DFT results

According to TASK, a Ga vacancy near the interface of amorphous Al2O3 on amorphous InGaZnO4 (0.4 Å into the amorphous InGaZnO4 from interface 1) (remark: one site in one model; a metastable level in HSE06; the glass itself may hold the carrier; the same calculation in HSE06 missed its lab check) has a (-2/-3) charge transition level above the VBM of amorphous InGaZnO<sub>4</sub> of 0.40 eV.
According to DFT-r2SCAN, F-decorated O vacancy near the interface of amorphous SiO<sub>2</sub> on amorphous InGaZnO<sub>4</sub> (interface model 2) (5.7 angstroms inside the SiO<sub>2</sub> (amorphous) from interface 1) (remark: one site in one model; one charge is only metastable; the same calculation in HSE06 missed its lab check) has a (+1/0) charge transition level above the VBM of amorphous InGaZnO<sub>4</sub> of 2.75 eV.
At the HISS level, oxygen vacancy near the a-HfO<sub>2</sub>/a-InGaZnO<sub>4</sub> interface (distance to interface 1 = 0.7 Å, in a-InGaZnO<sub>4</sub>, nearest neighbors 1 × Hf, 1 × In, 1 × Zn) (remark: one site in one model; a metastable level in HSE06; the glass itself may hold the carrier; a nearby site is lower; a lower state of another sort isn't counted; the same calculation in HSE06 missed its lab check) shows a (+1/0) charge transition level above the VBM of amorphous InGaZnO<sub>4</sub> of 2.76 eV.